First-principles data

first intermediate in the aqueous cleavage of the Si-O bond of Si(NH2)(OH)2-OSiH3 (a cluster model of silicon oxynitride) by two HF, 3 further explicit waters, etchant at 1 mol/L, its parts already together, associative path; at this point: adduct | B3LYP-D4/C-PCM | Si–O distance to the leaving group 1.655 Å | d(Si–F) of the new bond 1.711 Å | ∠(new bond, bond to LG) 93 °
4H-SiC (space group P63mc), B on Si's site next to Mg on Si's site, 4H polytype, charge 0, C1 symmetry, local vibrational mode: the 3rd highest of 3, mostly of atoms other than the defect's B, in a phonon gap | r2SCAN meta-GGA (remark: its lab check passed, but had no case like this; the ground state's spin is unsure) | harmonic wavenumber 670 cm^-1 | harmonic wavenumber ν̃ after ¹¹B → ¹⁰B isotope substitution of the defect boron atom 673 cm^-1 | harmonic wavenumber for ¹²C → ¹³C isotopic substitution at a site 1.67 Å from the B atom of the defect 661 cm^-1
initially bare MgO(100), then modified (O replaced by 2 F: 2.8 per nm²), recoil ejection of MgF4 from the surface, kick along the outward normal to the group MgF4 as a whole with ligands that it shared with its neighbours, which has 4 F-Mg bonds to the surface and whose Mg is outermost, 1.41 nm² cell at 0 K, one trajectory after a recoil of 17.76 eV | r²SCAN molecular dynamics (remark: the fragment may still share charge with the slab where its flight was stopped) | maximum retarding force on the recoiling MgF4 fragment 5.50 eV/Å | vertical displacement of MgF4 at maximum force 0.600 Å | MgF4 exit angle relative to the normal as it clears the surface 0 ° | lateral kinetic energy of MgF4 as it clears the surface 0.00 eV | rotational and vibrational kinetic energy of MgF4 on leaving the surface 0.16 eV | kinetic energy in the slab upon escape of the MgF4 species 0.39 eV
bare tetragonal SrTiO3(001), TiO2-ended, ordered monolayer of the thiol C12H26S (R-SH → RS* + H*, R = dodecyl, H* on a surface anion), molecular coverage 4.95 nm⁻², 3 per periodic cell | rev-vdW-DF2 (remark: this kind of calculation missed its lab check; such tilts were far too large; protons moved, so the layer isn't quite the equation's product) | mean tilt angle θ of the tails relative to the surface normal 31.7 °
reaction ZrCl* + H* → Zr* + HCl* on Al-terminated D023-ZrAl3(110) | harmonic transition-state theory on optB88-vdW//rev-vdW-DF2 (remark: the same calculation in rev-vdW-DF2 missed its lab check on barriers; a lower minimum lies just before the saddle; no saddle was found on the path) | 200 °C forward rate constant per site at unit coverages, log10(k/s⁻¹) -14.5 | 300 °C forward rate constant per site at unit coverages, log10(k/s⁻¹) -9.4 | 400 °C forward rate constant per site at unit coverages, log10(k/s⁻¹) -5.8
gaseous Co(CF3)(CO)4⁻, doublet, anion of: tetracarbonyl(trifluoromethyl)cobalt | ωB97X-D3(BJ) | Hirshfeld charge q(Co) -0.12 e | Hirshfeld (stockholder) charge of the trifluoromethyl moiety -0.39 e | minimum Hirshfeld fragment charge of one carbonyl ligand -0.19 e | Hirshfeld charge of the most positive CO ligand -0.08 e | unpaired spin population on cobalt from Hirshfeld analysis 0.60 | trifluoromethyl ligand spin population (Hirshfeld analysis) 0.04
HfSiO4 (space group I41/amd), Al on Si's site next to a vacancy of O, in its lowest form at each charge | r2SCAN meta-GGA (remark: not checked against measurements) | (+/0) donor level above the valence band 3.00 eV | rate of change with pressure of E_T − E_V for the (+1/0) level -10 meV/GPa | pressure coefficient of the energy separation from the (+1/0) level up to the CBM 35 meV/GPa
added Rh atom in a-Si4O5N2, charge state q = +2, electron chemical potential at midgap, average over the cells' most stable sites | r²SCAN+rVV10 on r²SCAN geometries (remark: not checked against measurements; a learned potential made the glass) | solution energy relative to bulk Rh 5.07 eV | solution energy relative to an isolated Rh atom -0.72 eV
the gas-phase protolysis Ti(N(CH3)2)4 + H2O2 → Ti(N(CH3)2)3(OOH) + HN(CH3)2 | ωB97M-V//ωB97X-D3(BJ) (remark: this method missed its lab check on transition metals' reaction enthalpies) | heat of reaction ΔH at 298 K -70.8 kJ/mol | reaction Gibbs energy Δ_rG at 100 °C and 1 bar -72.9 kJ/mol | reaction Gibbs energy Δ_rG at 200 °C and 1 bar -74.0 kJ/mol | reaction Gibbs energy Δ_rG at 300 °C and 1 bar -75.1 kJ/mol | reaction Gibbs energy Δ_rG at 400 °C and 1 bar -76.3 kJ/mol
V_O near the interface of orthorhombic HfO2 with its (100) face on amorphous Al2O3, interface 1, 0.8 Å deep in orthorhombic HfO2, 1 bonds to Al and 2 to Hf | HISS (remark: one site in one model; the same calculation in HSE06 missed its lab check) | effective correlation energy U for defect charge q = +1 0.15 eV | effective correlation energy U for defect charge q = 0 0.94 eV | effective correlation energy U for defect charge q = -1 0.07 eV
TiSi2 (space group Fddd, No. 70), randomly distributed substitutional Ar on Si sites, 2.9 defects per 100 lattice sites, i.e. 4% of the Si sublattice | GGA-PBEsol | atomic RMSD from ideal lattice sites 0.11 Å | ε₁,max over all cells, relative to the perfect crystal at equal volume, ±2 points 0.2 %
SiO2(101) (α-cristobalite, 4.9 single silanols/nm²), reaction O-SiH2I* + O → O-SiHI* + OH (hydrogen abstraction by a radical; following O-H* + SiH2I2 → O-SiH2I* + HI; the grafted Si is bonded to one O of the surface), cell area 1.63 nm² | rev-vdW-DF2//r²SCAN+rVV10 (remark: not checked against measurements; a structure isn't fully relaxed) | reaction energy from isolated reactants to adsorbed products (before desorption) -1.44 eV | desorption energy of the gas-phase product 0.60 eV
bare AlN(10-10), C atom (in C9H24HfN3; bonded to 2 H, N and C; one of 3 alike) of reacted Hf(NEtMe)4 (split into C9H24HfN3 (on Al and N) and C3H8N (on Al)), coverage 0.59 per nm² | PBEsol ΔSCF on r²SCAN+rVV10 geometries (remark: its lab check passed, but had no case like this; other products may be lower) | C 1s BE (vs. E_vac of the adsorbate-free surface, one-point calibration to experiment) 290.81 eV
surface reaction (CH3)2NNH2* → CH3N(CH2)NH2* + H* over Ir(111) at a Me-amd coverage of 2.5 per nm², 1.61 nm² cell, Me-amd: N,N'-dimethylacetamidinate | optB88-vdW//rev-vdW-DF2 (remark: the same calculation in rev-vdW-DF2 missed its lab check on clean surfaces' barriers; the clean surface's cell may differ in width) | transition-state destabilisation relative to the clean surface, both energies referenced to the gas (positive = less stable) 0.76 eV
GaN, substitutional Fe impurity at the Ga site next to a substitutional B impurity at the Ga site, charge -1, spin 2, about C1 symmetry, nucleus: Ga with 4 N at 1.91 to 1.97 Å, 3.23 Å from the atom with the most spin, mean of 2 alike | r²SCAN on HSE06 geometries (remark: the isotropic part lacks core polarization; in a test radical the isotropic part was over 25% off the all-electron value) | isotropic hf interaction constant a of ⁶⁹Ga 10.0 MHz | ⁶⁹Ga anisotropic hyperfine parameter b (A∥ = a + 2b) 0.73 MHz
exchange reaction Nb(CH3)3F2(g) + Al(CH3)3(g) → Nb(CH3)4F(g) + Al(CH3)2F(g) | PW6B95-D3(BJ)//ωB97X-D3(BJ) (remark: not checked against measurements) | heat of reaction ΔH at 298 K 31.3 kJ/mol
Ni adatom on Pd(111) | transition-state theory on PBEsol (remark: the same calculation in r2SCAN+rVV10 missed its lab check on barriers; only a scale, as the barrier is under 3 kT) | rate constant k_hop(400 °C) per path, easiest direction 2.3e+11 s⁻¹
ZrSiO4 (space group I41/amd, No. 141), Zn interstitial | DD-RSH-CAM (remark: a lower state may be missing; this method missed its lab check) | (2+/+) double donor level above the valence band 6.03 eV | (2+/+) double donor level below the conduction band 1.97 eV | (+/0) donor level above the valence band 6.83 eV | (+/0) donor level below the conduction band 1.17 eV
rock-salt TaC (space group Fm-3m, No. 225), substitutional P impurity at the Ta site | r2SCAN meta-GGA (remark: not checked against measurements) | relaxation volume ΔV_rel -3.0 Å3 | dE_f/dε for biaxial strain in the (001) plane, tension positive 105 meV/% | strain derivative of the defect formation energy under uniaxial tension along [100] 45 meV/%
normal As-As bond with 2 extra H atoms near the Al2O3/GaAs(001) interface with As termination, in the GaAs, 1.0 Å away from interface 1 with Al2O3, top (001) face, arsenic termination | r2SCAN meta-GGA (remark: one site in one model; shallow levels aren't counted) | charge state stable throughout the band gap of GaAs 0.00 e
gas-phase ligand exchange via proton transfer TaBr5 + HN(CH3)2 → Ta(N(CH3)2)Br4 + HBr | ωB97M-V//ωB97X-D3(BJ) (remark: this method missed its lab check on activation energies; part of the path wasn't followed, so the barrier may be higher) | singlet TS enthalpy relative to isolated reactants (T = 298 K) 29.2 kJ/mol
W(110) with a 0.5 ML p(2×1) O overlayer in threefold hollow sites, reaction SiH3(NiPr2) → SiH3* + NiPr2* (dissociative adsorption), 1.13 nm² supercell | r²SCAN+rVV10 | Bader charge of the reacting W atom at the transition state 0.61 e | Bader charge of the reacting O atom at the transition state -1.43 e | Bader charge of the reacting Si atom at the transition state 2.88 e | Bader charge of the reacting N atom at the transition state -1.14 e
gaseous LaCl2(SMe), name: dichloro(methanethiolato)lanthanum | G0W0@ωB97X-D3(BJ)//ωB97X-D3(BJ) (remark: not checked against measurements) | electron binding energy of occupied level 13, numbered downward from the highest with degenerate levels taken together 27.0 eV | electron binding energy of occupied level 14, numbered downward from the highest with degenerate levels taken together 27.1 eV
monoclinic ZrO2 (space group P21/c, No. 14), substitutional Sc impurity at the Zr site next to a substitutional Sc impurity at the Zr site, charge -1, spin 1/2, about C1 symmetry, nucleus: O with 2 Zr at 2.04 to 2.13 Å and 1 Sc at 2.06 Å, 2.84 Å from the atom with the most spin | HSE06 hybrid DFT (remark: this charge is never the stable one) | p-orbital spin population in the atom's PAW sphere 0.029 electrons
Hf0.5Zr0.5O2:(Sc,F) in the polar Pca2₁ phase, 3.12% cation-site Sc and 1.56% anion-site F, σ = 0, one Zr16Hf15ScO63F SQS supercell, coherent polarization reversal with polar/spacer layer exchange | r²SCAN+rVV10 (remark: this method missed its lab check; another path to the same state is lower; real films switch at far lower fields) | forward-switching intrinsic E_c, from the steepest gradient of the energy–polarization path 17.5 MV/cm | intrinsic switching field from the maximum slope of the energy path, backward 15.5 MV/cm
α-Al2O3(0001) hydroxylated to 15.3 bridging OH/nm², reaction O-H* + Sn(OMe)4 → O-Sn(OMe)3* + MeOH (first ligand exchange), cell area 1.37 nm² | transition-state theory on HSE06-D3(BJ)//r²SCAN+rVV10 (remark: r2SCAN+rVV10 missed its lab check on barriers; the products lie above the transition state) | base-10 log of the elementary-step rate constant, in s⁻¹, from the adsorbed initial state at 100 °C 9.6 | base-10 log of the elementary-step rate constant, in s⁻¹, from the adsorbed initial state at 200 °C 10.3 | base-10 log of the elementary-step rate constant, in s⁻¹, from the adsorbed initial state at 300 °C 10.8 | base-10 log of the elementary-step rate constant, in s⁻¹, from the adsorbed initial state at 400 °C 11.1
inward diffusion of C at the Si-terminated ZrSi2(021) surface, axes c < a < b, 1.6 C atoms/nm², from its most stable site up to 2.58 Å deep to that 2.58 to 5.16 Å deep | rev-vdW-DF2 + harmonic transition-state theory (remark: not checked against measurements; a host atom moved far off its site) | base-10 logarithm of the rate constant in s⁻¹ at 200 °C -10.9 | base-10 logarithm of the rate constant in s⁻¹ at 300 °C -6.8 | base-10 logarithm of the rate constant in s⁻¹ at 400 °C -3.9
gas-phase abstraction Co(EtCp)2 + OH → Co(cyclo[C(CH2CH2)CHCHCHCH])(EtCp) + H2O | PBE0-D3(BJ)//ωB97X-D3(BJ) (remark: the same calculation in ωB97M-V missed its lab check on transition metals' reaction enthalpies; a species has a lower, rearranged form) | heat of reaction ΔH at 298 K -70.8 kJ/mol
Ge, S-vacancy complex, at the measured lattice, charge -1, spin 1/2, about Cs symmetry, nucleus: Ge with 4 Ge at 2.45 to 2.46 Å, 4.28 Å from the atom with the most spin, mean of 2 alike | r²SCAN on HSE06 geometries (remark: probably depends on the cell's size; sensitive to the k-mesh) | atomic spin population (Voronoi partitioning) 0.021 electrons
gaseous Mo(CO)5(SMe2)⁻, doublet, in loosely held pieces, anion of: pentacarbonyl(dimethyl sulfide)molybdenum | ωB97X-D3(BJ) | vibrational zero-point energy 3.193 eV
amorphous multicomponent oxide with In, Ga and Zn cations in a mole ratio of 10:1:1, O atom (bonded to 4 In; 3.34 Å from the defect) at an O vacancy (charge 0; the missing O was bonded to 2 In, 1 Ga and 1 Zn; nearest metals In at 1.4 Å, Ga at 1.7 Å, In at 2.5 Å, Zn at 2.6 Å and In at 3.5 Å) | r2SCAN meta-GGA (remark: not checked against measurements; a learned potential made the glass; with the core hole its sign may differ) | initial-state chemical shift of the O 1s binding energy from its mean in the defect-free film 0.28 eV | O 1s binding energy shift without final-state effects, relative to the same atom in the absence of the defect 0.10 eV
rutile SnO2, substitutional Cd impurity at the Sn site, most stable configuration of each charge state | DD-r²SCAN (remark: the supercell may bias an open shell's anisotropy; not checked against measurements) | algebraically smallest eigenvalue of P_ij, the elastic dipole tensor, in the 0 charge state (positive if the crystal expands) 3.9 eV | intermediate principal elastic dipole component, charge 0 (sign convention: positive = expansive) 5.3 eV | elastic dipole tensor, max. principal value (q = 0, > 0 for expansion) 7.6 eV